According to TASK on r²SCAN geometries, N-substituted Si₃Ge (P-4m2, 12.5% of the Ge sublattice, dopant concentration 1.5×10²¹ cm⁻³) (ordered alloy, periodic array of neutral dopants, at the undoped r2SCAN lattice, site symmetry m, no spin-orbit coupling) (remark: not checked against measurements; another form is close in energy, and other methods may prefer it) has a share of the conduction band edge on N of 4.8 % and a spin splitting of the conduction band edge (minority minus majority) of -0.404 eV.
At the TASK on r²SCAN geometries level, heavily doped SiGe (F-43m) with 0.926% substitution of Si by N ([N] = 2.2×10²⁰ cm⁻³) (periodically doped ordered alloy, neutral impurities, r2SCAN cell parameters from before doping, excluding SOC) (remark: not checked against measurements) shows a share of the conduction band edge on N of 1.1 % and a spin splitting of the conduction band edge (minority minus majority) of 0.014 eV.
At the LAK on r²SCAN geometries level, diamond (Fd-3m) with N_C defects at a concentration of 1.4×10²¹ cm⁻³ (site fraction 0.781%) (neutral dopants in a periodic supercell, lattice constants fixed at the undoped r2SCAN values, 3m site symmetry, without SOC) (remark: not checked against measurements) shows a share of the conduction band edge on N of 4.0 % and a spin splitting of the conduction band edge (minority minus majority) of -0.178 eV.
According to r2SCAN meta-GGA, heavily doped SiGe (F-43m) with 3.7% substitution of Ge by N ([N] = 8.7×10²⁰ cm⁻³) (ordered alloy phase, neutral dopant superlattice, r2SCAN cell parameters of the undoped host, 3m symmetry at the dopant, SOC excluded) (remark: not checked against measurements; another form is close in energy, and other methods may prefer it) has a share of the conduction band edge on N of 2.6 % and a spin splitting of the conduction band edge (minority minus majority) of 0.128 eV.